First-principles data

When a sheet of SnCuO2 (P4mm) (2 layers) is calculated with PBE+D3(BJ) (remark: doubtful), the electronic density of states near the Fermi level (within about 0.2 eV) is 0.307 states/eV per atom.
We ran PBEsol on FeSi-type PtAl (remark: doubtful) and found that its electronic density of states near the Fermi level (within about 0.2 eV) is 0.182 states/eV per atom.